ordered AlAs0.25P0.75 in Pmm2 by MACE-MPA-0 (machine-learned potential) → atomic volume 21.3 Å³ per atom